First-principles data

Compound, Symmetry, System, Theory, Remark, Result, experimental value
Ti2Al3Pt3, Pmmn, -, DFT (r2SCAN), -, E_form -0.80 eV/atom, -
Zn3AsPO8, P1, -, SevenNet-l3i5 (machine-learned potential), -, E_form -1.62 eV/atom, -
Ba3Pd2Zn4, C2/m, "(001) surface, 8.8 Å film", DFT (LDA), doubtful, DOS within ~0.2 eV of EF 0.625 states/eV per atom, -
BeHg2Te3, Cmc21, "(100) surface, 19.6 Å film", GAM, -, CBM depth below vacuum 3.90 eV, -
MgIn2Po4, I-4, "V_In^× (site 2 of 2), periodic cell with 35 atoms", DFT (r2SCAN), -, average outward displacement of the defect's nearest neighbors -0.688 Å; maximum displacement of a host atom from its unrelaxed position 0.886 Å, -
monoclinic LaTaO4, P21/c, "Pb substituting for Ta, 12.5% Pb", hybrid DFT (HSE06), -, computed largest gap near EF 2.412 eV; computed occupied-unoccupied gap 1.919 eV; net spin magnetisation per cell 1 μ_B; maximum site-projected spin moment 0.487 μ_B, -
BaAl2Ge2, I4/mmm, "(100) surface, 8.5 Å film", MACE-MPA-0 (machine-learned potential), -, E_surf 0.67 J/m^2, -
MgY4In3, I4/mmm, "(100)-oriented surface, 7.9 Å thick film", hybrid DFT (HSE06), -, vacuum work function 3.78 eV, -
Sn3Ge5, Pmm2, "Al substituting for Sn (site 1 of 3), 1 in 12", DFT-PBEsol, -, ΔE_sub 0.01 eV, -
La2PdSi3, P6/mmm, "neutral Pd vacancy, 24-atom cell", r²SCAN+SOC, -, DOS within ~0.4 eV of EF 0.435 states/eV per atom, -
Hf2FeIn, P4/mmm, "(110)-oriented surface, 10.7 Å thick film", DFT (LDA), -, vacuum work function 4.32 eV, -
CsGaO2, C2/m, -, rMS-RPBEl, -, mean atomic volume 15.2 Å³ per atom, -
ZrCoSi, P21/m, "(010)-oriented surface, 3.8 Å thick film", DFT (LDA), doubtful: it includes the strain energy of another functional's geometry, E_surf 2.59 J/m^2, -
Hf4ZrSTe9, -, sheet, DFT (r2SCAN), -, vacuum work function 4.87 eV, -
In4As3Sb, I-42m, "neutral As vacancy (site 1 of 2), 32-atom cell, from the pure elements", hybrid DFT (HSE06), doubtful: it includes the strain energy of another functional's geometry, formation energy E_f 3.03 eV, -
HfPtNi4, F-43m, "V_Ni^×, periodic cell with 24 atoms", DFT (LDA), -, DOS within ~0.4 eV of EF 1.204 states/eV per atom, -
WPtAl, I-4m2, "V_W^× (next to 6 Al, 4 Pt and 2 W), periodic cell with 24 atoms", DFT (r2SCAN), -, DOS within ~0.4 eV of EF 0.514 states/eV per atom, -
ordered AlP0.6As0.4, Cm, "(010)-oriented surface, 5.9 Å thick film", DFT (r2SCAN), -, E_surf 1.02 J/m^2, -
LaNi2Ga, P63/mmc, -, DFT (LDA), doubtful: it includes the strain energy of another functional's geometry, E_form -0.51 eV/atom, -
Hf2ZrS2Se4, -, "V_Hf^× in a sheet, periodic cell with 27 atoms", TASK, "doubtful: the cell, or its vacuum, may be too small for this result", CBM depth below vacuum 6.20 eV, -
Zn3Al2Sn3N8, P-4, "V_Al^× (site 2 of 2), 32-atom host supercell, chemical potentials taken from the elemental phases", DFT (LDA), doubtful: it includes the strain energy of another functional's geometry, formation energy E_f 7.94 eV, -
Mg2CdTe3, Cc, "(010)-oriented surface, 13.7 Å thick film", DFT-PBEsol, -, IP 5.72 eV, -
Nb3Sb2Te5, I-43m, "Bi substituting for Te (4-fold site), 1 in 20", PET-OMAD-S (machine-learned potential), -, ΔE_sub 0.80 eV, -
Sr2VInAl2S8, P-42m, -, hybrid DFT (HSE06), -, magnetic moment 0.14 μB per atom, -
Zr4Co7Ge6, Im-3m, "Ir substituting for Co (6-fold site), 1 in 14", r²SCAN+SOC, -, DOS within ~0.4 eV of EF 0.503 states/eV per atom, -
NiCu4, I4/m, "(110)-oriented surface, 7.9 Å thick film", hybrid DFT (HSE06), -, computed band-gap energy 0.00 eV, "bulk Cu0.8Ni0.2 (alloy): band gap 0 eV (metallic, no gap)"
MoNiCu, P-6m2, "(11-20) surface, 4.1 Å film", DFT (LDA), doubtful: it includes the strain energy of another functional's geometry, E_surf 2.75 J/m^2, -
TaFe4Al3, P4/mmm, -, DFT (r2SCAN), -, unit cell dimension a 3.018 Å; unit-cell parameter c 11.16 Å, -
Ir2RhAl3, P4/mmm, "Al_Ir^×, 24-atom host supercell, chemical potentials taken from the elemental phases", r²SCAN+SOC, -, formation energy E_f 2.51 eV, -
WRh2Cu, I4/mmm, -, DFT-PBEsol, -, elastic modulus C13 242.8 GPa; elastic modulus C33 414.0 GPa; elastic modulus C44 149.5 GPa; ν (Hill average) 0.320; aggregate compressional wave velocity VP 5.634 km/s; transverse acoustic velocity vT in polycrystalline form 2.902 km/s, -
alpha-PbO2-type manganese(II) fluoride, -, "Co_Mn, site fraction 1/8", BEEF-vdW, -, net spin magnetisation per cell 2 μ_B; maximum site-projected spin moment 4.565 μ_B, -
La3In2Ga2, C2/m, -, DFT (r2SCAN), -, unit cell dimension a 12.11 Å; b 4.240 Å; unit-cell parameter c 8.661 Å; volumetric mass density 6.453 g cm⁻³; average nearest-neighbor distance 2.888 Å; β angle of the conventional unit cell 114.6 deg, -